DFT results

According to r²SCAN-D4//ωB97X-D3(BJ), the gas-phase ligand exchange Co(CH2CHCH2)(CO)3 + SiH(CH3)3 → CoH(CO)3 + Si(CH2CHCH2)(CH3)3 (remark: not checked against measurements) has an enthalpy of the singlet transition state relative to the separated reactants at 298 K of 140.5 kJ/mol.
According to RPBE on r²SCAN+rVV10 geometries, one Pb atom on free-standing monolayer 1T-HfSe2 with two Se vacancies, one in each face and as close as they can be (remark: the same calculation in r2SCAN+rVV10 missed its lab check; may not be converged; the empty opening is metastable) has an energy at the penetration transition state, referenced to the free atom of -1.29 eV and an energy at the through-sheet saddle point with respect to an adatom on the defect-free sheet of 0.25 eV.
According to r²SCAN with semicore states, a Zn atom (bonded to 5 O at 2.00 to 2.32 Å) in amorphous InZnO_x (In/Zn = 1/1) (non-defective cell, melt-quench realization 6) (remark: such values missed their lab check; a learned potential made the glass) has a ⁶⁷Zn quadrupolar coupling constant C_Q of -18.2 MHz.
At the DFT (LDA) level, monoclinic (P21/c) HfO2 with S on 6.25% of the anion sites (stress-free, Hf32O60S4 cell) (remark: not checked against measurements) shows a total energy relative to the ferroelectric orthorhombic phase (Pca21) of -68.6 meV per formula unit.